Calculated properties

The reaction Hf(NO3)4 → HfN4O12* (with its ring open) at a full inhibitor layer of butanethiol (bound by BuSH → C4H9S* + ½ H2; 6.1 per nm²) on clean (111) surface of copper (surface cell area 1.48 nm²) was studied in r2SCAN+rVV10 (remark: a surface atom is drawn up, over an unknown barrier; an unconfirmed saddle), where its reacting N···O separation at the transition state equals 2.03 angstrom, its reacting N···Cu separation at the transition state equals 2.75 angstrom and its reacting O···Cu separation at the transition state equals 3.63 angstrom.